First-principles data

Sc4PdNi2Zn (R-3m), (10-10) surface, 6.5 Å film / r2SCAN+rVV10 / work function 3.49 eV